Calculated properties

Pca2_1 ZrO2 (010) slab in vacuum (6 cation layers), polar axis ∥ c, 1 O_ads (peroxide)/27 Å² on each face; PBEsol on r2SCAN+rVV10 geometries (remark: not checked against measurements; the bare film is only metastable); energy to add oxygen from O2 to the adsorbate-free film as peroxide, per added atom (negative if downhill) 0.116 eV
gaseous YEt2(NH2)⁻, doublet, rearranged, anion of: amidodiethylyttrium; ωB97X-D3(BJ); E_ZPE 4.017 eV
H/Ge(110) at a coverage of one H on every top-layer Ge atom, etch step (*Ge)Ge(OH)3 + H2O(g) + NH3(g) → *GeH + Ge(OH)4(g) + NH3(g) (H2O breaking the last Ge-Ge back bond, with NH3 as the proton's relay; once the site has reacted with 2 H2O), 1.36 nm² surface cell; HSE06-D3(BJ)//r2SCAN+rVV10 with a ωB97M-V cluster correction (remark: r2SCAN+rVV10 missed its lab check on barriers); activation energy E_a with respect to the adsorbed reactant state 0.99 eV; ΔE‡ measured from the separated reactants 0.07 eV; overall reaction barrier, taken as the greatest climb from any state to a later one on the energy profile including desorption 0.99 eV
3-atom Pd cluster on the clean TiSi2 (C54) (001) surface, lowest-energy configuration found, surface reaction allowed; RPBE (remark: the same calculation in r2SCAN+rVV10 missed its lab check; may include a change of the surface itself; it reacts with the surface, and a lower structure may well be missing; the thin slab distorts; the surface is metastable, as it has a lower form); energy gain per atom on clustering of isolated adatoms (positive if clustering is favorable) -0.20 eV; binding energy per atom relative to free atoms (positive = bound) 3.92 eV
diamond cubic Si, gallium–selenium defect pair (Ga_Si–Se_Si), charge 0, spin 1/2, about C3v symmetry, nucleus: Si with 4 Si at 2.35 to 2.36 Å, 3.72 Å from the atom with the most spin, mean of 6 alike; HSE06 hybrid DFT (remark: probably depends on the cell's size); Voronoi spin population of the atom 0.013 electrons; s-projected spin magnetization within the atom's PAW sphere 0.002 electrons; N_p↑ − N_p↓ in the atom's PAW sphere 0.001 electrons; d-orbital spin population in the atom's PAW sphere 0.001 electrons
3C-GaP, hydrogen in an interstitial position (H_i), charge state +1, C_3v symmetry; HSE06 at r2SCAN's lattice; defect bond length d_H-P from a single-k-point calculation in the 64-site supercell 1.412 Å
c-C(O)CCH2CHCHCCHCH/Rh(100); RPBE//rev-vdW-DF2 (remark: the same calculation in rev-vdW-DF2 missed its lab check); energy of formation from H2O(g), CH4(g) and H2(g) 11.04 eV
ZrC in Fm-3m, Sb migration by the vacancy mechanism, on Zr's site, paired with a vacancy of Zr, rich limits set by the pure elements or spontaneous vacancies, ignoring other compounds; r2SCAN meta-GGA (remark: this method missed its lab check; a lower path may be missing; diffusion in real samples may be far faster); activation energy for diffusion including vacancy formation in the zirconium-rich limit 9.97 eV; activation energy for diffusion including vacancy formation in the carbon-rich limit 8.83 eV
fluorinated m-HfO2(001) with 7.6 bridging F/nm², surface Hf atom (bonded to 4 O and 2 F, and to Cl of the adsorbate; 1.0 Å below the adsorbate-free surface's top heavy atom; Hf-O 2.02 to 2.24 Å, Hf-F 2.08 to 2.11 Å, Hf-adsorbate Cl 2.75 Å) beside intact adsorbed AlCl3, adsorbed at an areal density of 0.95/nm²; HSE06 ΔSCF on r2SCAN+rVV10 geometries (remark: its lab check passed, but had no case like this; one of several forms of this termination; the surface is metastable, as it has a lower form; its calibration, in a metal, may not carry over; less sure for a transition metal in a compound); Hf 4f7/2 BE (vs. E_vac of the adsorbate-free surface, one-point calibration to experiment) 23.26 eV
hydroxyl-terminated α-Al2O3(0001) at a bridging OH coverage of 15.3 nm⁻², C atom (in C4H10AlO4; bonded to 3 H and C; one of 2 alike) of the adsorbed product of the step O-AlMe(OiPr)* + O3 → O-Al(OiPr)(OOOMe)* (earlier: AlMe2(OiPr) monomer binds at O-H and loses Me as CH4), adsorbed at an areal density of 0.73/nm²; r2SCAN+rVV10 (remark: the product may have lower forms); shortest C–H bond length 1.09 Å; C-H bond length (max) 1.10 Å; length of the C–C bond 1.52 Å; vertical position with respect to the top non-H surface atom prior to adsorption 4.1 Å
Mn substituting for Al at the Σ7 (321)[-111] symmetric tilt grain boundary in CsCl-type NiAl, 3.26 solute atoms per nm²; PBEsol + Landauer transport (remark: the same calculation in r2SCAN missed its lab check on pure metals' clean boundaries; the functionals differ widely on the added resistance; what a magnetic solute adds depends strongly on the functional; may not be converged); spin-up specific resistance 1.24 fΩ m²; specific resistance for spin-down electrons 1.97 fΩ m²
In0.5Ga0.5As (110) surface, no adsorbates, etch step (*As)2(*AsBr)InBr → the surface without it + InBr(g) (InBr leaving; once the site has reacted with 1 Br2), 1.46 nm² surface cell; r2SCAN+rVV10 (remark: not checked against measurements; it's only for a move to another site; the alloy is an ordered stand-in); reaction energy excluding product desorption 1.47 eV
a CuInP2S6-type monolayer of CuGaP2S6, relaxed from a polar start, dipole pointing up; r2SCAN+rVV10 (remark: another form is lower than the polar one); a 5.974 Å
amorphous SiO2 with 4.1 OH per nm², reaction O-H* + O-B(NMe2)2* → (O)2B(NMe2)* + HNMe2 (later ligand exchange; following O-H* + B(NMe2)3 → O-B(NMe2)2* + HNMe2; the grafted B is bonded to one O of the surface), 1.45 nm² cell; transition-state theory on HSE06-D3(BJ)//r2SCAN+rVV10 with a CCSD(T) cluster correction (remark: r2SCAN+rVV10 missed its lab check on barriers; one patch of a glass that a learned potential made); log₁₀ k at 100 °C (barrier crossing, k in s⁻¹) 3.6; log₁₀ k at 200 °C (barrier crossing, k in s⁻¹) 5.5; log₁₀ k at 300 °C (barrier crossing, k in s⁻¹) 6.8; log₁₀ k at 400 °C (barrier crossing, k in s⁻¹) 7.6
amorphous In-Ga-O with In:Ga = 1:5, O atom (bonded to 1 In and 2 Ga; 2.55 Å from the defect) at interstitial H (charge -1; as H on metal; nearest metals Ga at 1.5 Å, Ga at 2.3 Å, Ga at 2.9 Å, Ga at 3.3 Å and In at 3.4 Å); r2SCAN meta-GGA (remark: not checked against measurements; a learned potential made the glass; usually not the lowest form at this charge; without the cell's charged background, about 0.2 eV higher per unit of positive charge; with the core hole its sign may differ); initial-state O 1s core-level shift (CLS) from the mean O binding energy in the defect-free film -0.12 eV; initial-state O 1s core-level shift (CLS) from the same atom's binding energy in the pristine structure -0.38 eV
the first transition state in the aqueous cleavage of the Si-O bond of Si(OSiH3)(OH)2-OH (a cluster model of SiO2) by water, 3 further explicit waters, in pure water, associative path; at this point: Si-O forms; B3LYP-D4/C-PCM; interatomic distance r(Si-O) for the bond to the departing group 1.658 Å; magnitude of the imaginary wavenumber 121 cm⁻¹; length of the partially formed Si-O bond 2.232 Å; forming bond–leaving group bond angle 81 degrees